Within PBEsol ΔSCF on r2SCAN+rVV10 geometries, an N atom (in C6H19AlN3; bonded to 2 C and Al) of reacted Al(NMe2)3 (turned into C6H19AlN3 (with H from the slab, on O)) on Si(100)-(2×1), with one OH and one H on each dimer, and every OH on the same side of the row (coverage 0.85 per nm²) (remark: its lab check passed, but had no case like this; the surface is metastable, as it has a lower form; other products may be lower) is found to have a core-level N 1s binding energy (from the vacuum level of the adsorbate-free surface, calibrated to one measured line) of 402.66 eV.